{"formula": "monoclinic Zr₂CoSi₂", "sg": "C2/m, No. 12", "case": "uniaxial strain ε = -2% along [100]", "xc": "PBEsol", "density of states N(E) averaged over approximately E_F ± 0.2 eV [states/eV per atom]": 0.674, "elastic strain energy [meV/atom]": 4.079, "σ_uniaxial (tensile > 0) [GPa]": -4.377}
{"formula": "rhombohedral CaMgTe₂", "sg": "R3̄m, No. 166", "case": "(0001) biaxial strain, ε = -2.4%", "xc": "ωB97X", "calculated minimum vertical band gap [eV]": 7.585}